Calculations on the Nb_Hf–Si_Hf complex in monoclinic hafnium oxide [P2_1/c] (net magnetization 2 μB (q = -1), 1 μB (q = -2), metastable geometry for q = -2) with DD-r2SCAN (remark: from an extrapolated curve; such barriers missed their lab check, and real ones can be far lower) yield a classical electron trapping barrier from configuration-coordinate potential energy curves, defect charge -1 before capture of 0.02 eV and a Marcus barrier for electron capture in charge state -1 of 0.03 eV.
Calculations on Mg on Si's site next to interstitial F in 4H-SiC [P63mc] (on the hexagonal site of Si, net spin 1 μB at charge -2 and 0 μB at charge -3) with DFT (r2SCAN) (remark: one charge is never the lowest (negative U); the pair isn't bound at some charges; the carrier changes its orbital on the way; from an extrapolated curve; such barriers missed their lab check, and real ones can be far lower) yield a classical barrier for hole capture at charge state -3 (configuration-coordinate diagram) of 1.28 eV.
With DD-r2SCAN, we obtain for a Ni_Ti center in anatase titanium dioxide [I4_1/amd] (μ_tot(q = -1) = 1 μB, μ_tot(q = -2) = 2 μB) (remark: the host also self-traps holes; from an extrapolated curve; such barriers missed their lab check, and real ones can be far lower) a classical barrier for hole capture at charge state -2 (configuration-coordinate diagram) of 0.03 eV and a non-radiative hole-capture barrier by Marcus theory, starting from charge state -2 of 0.04 eV.
Calculations on a Pd_Ga center in beta-gallium oxide [C2/m] (6-fold O-coordinated Ga site, mean distance 2.00 Å, total magnetic moment 0 μB for q = +1 and 1 μB for q = 0) with DFT (r2SCAN) (remark: the host also self-traps holes; such barriers missed their lab check, and real ones can be far lower) yield a classical barrier for hole capture at charge state 0 (configuration-coordinate diagram) of 0.14 eV and a non-radiative hole-capture barrier by Marcus theory, starting from charge state 0 of 0.11 eV.
Calculations on the C_O–H_i complex in c-indium oxide (μ_tot(q = 0) = 1 μB, μ_tot(q = -1) = 0 μB) with DD-r2SCAN (remark: one charge is never the lowest (negative U); the carrier changes its orbital on the way; the host also self-traps holes; from an extrapolated curve; such barriers missed their lab check, and real ones can be far lower) yield a classical barrier for hole capture at charge state -1 (configuration-coordinate diagram) of 1.83 eV.
Calculations on the C_Ge–C_Ge complex in diamond-cubic germanium [Fd-3m] (μ_tot(q = 0) = 0 μB, μ_tot(q = -1) = 1 μB) with DD-r2SCAN (remark: the pair isn't bound at some charges; one vibration describes it poorly; such barriers missed their lab check, and real ones can be far lower) yield a classical barrier for hole capture at charge state -1 (configuration-coordinate diagram) of 0.13 eV.
Calculations on the C_Si–N_Si complex in silicon-I (μ_tot(q = 0) = 1 μB, μ_tot(q = -1) = 0 μB) with HISS (remark: such barriers missed their lab check, and real ones can be far lower) yield a classical electron trapping barrier from configuration-coordinate potential energy curves, defect charge 0 before capture of 0.32 eV, a Marcus barrier for electron capture in charge state 0 of 0.28 eV and a non-radiative hole-capture barrier by Marcus theory, starting from charge state -1 of 0.67 eV.
With DD-r2SCAN, we obtain for the Ti_Al–H_i complex in w-aluminum nitride (net magnetization 0 μB (q = +2), 1 μB (q = +1), metastable geometry for q = +1) (remark: one charge is never the lowest (negative U); the pair isn't bound at some charges; such barriers missed their lab check, and real ones can be far lower) a classical electron trapping barrier from configuration-coordinate potential energy curves, defect charge +2 before capture of 1.76 eV, a Marcus barrier for electron capture in charge state +2 of 1.45 eV, a classical barrier for hole capture at charge state +1 (configuration-coordinate diagram) of 1.97 eV and a non-radiative hole-capture barrier by Marcus theory, starting from charge state +1 of 1.70 eV.
Calculations on the W_Hf–H_i complex in ordered Hf0.5Zr0.5O2 [Pc] (net magnetization 1 μB (q = 0), 2 μB (q = -1), metastable geometry for q = -1) with HISS (remark: the carrier changes its orbital on the way; one vibration describes it poorly; such barriers missed their lab check, and real ones can be far lower) yield a classical electron trapping barrier from configuration-coordinate potential energy curves, defect charge 0 before capture of 0.00 eV and a Marcus barrier for electron capture in charge state 0 of 0.00 eV.
With HISS, we obtain for a Ru_Ti center in tetragonal strontium titanate (μ_tot(q = +2) = 2 μB, μ_tot(q = +1) = 3 μB) (remark: the carrier changes its orbital on the way; depends on the cell's size; may include a distortion of the host itself; such barriers missed their lab check, and real ones can be far lower) a classical electron trapping barrier from configuration-coordinate potential energy curves, defect charge +2 before capture of 1.88 eV, a Marcus barrier for electron capture in charge state +2 of 2.08 eV, a classical barrier for hole capture at charge state +1 (configuration-coordinate diagram) of 0.06 eV and a non-radiative hole-capture barrier by Marcus theory, starting from charge state +1 of 0.06 eV.
With DD-r2SCAN, we obtain for In on Ga's site next to a vacancy of Ga in wurtzite GaN [P63mc] (net spin 2 μB at charge -1 and 1 μB at charge -2, in a metastable form at charge -2) (remark: from an extrapolated curve; such barriers missed their lab check, and real ones can be far lower) a classical electron trapping barrier from configuration-coordinate potential energy curves, defect charge -1 before capture of 0.31 eV and a classical barrier for hole capture at charge state -2 (configuration-coordinate diagram) of 1.52 eV.
Calculations on the In_Zn–H_i complex in zincite (zinc oxide) (net magnetization 1 μB (q = +1), 0 μB (q = 0), metastable geometry for q = +1) with hybrid DFT (HSE06) (remark: one charge is never the lowest (negative U); the pair isn't bound at some charges; from an extrapolated curve; such barriers missed their lab check, and real ones can be far lower) yield a classical electron trapping barrier from configuration-coordinate potential energy curves, defect charge +1 before capture of 0.01 eV.